SnGe7 in I-42m by MACE-MPA-0 (machine-learned potential) -> E_form 0.02 eV atom⁻¹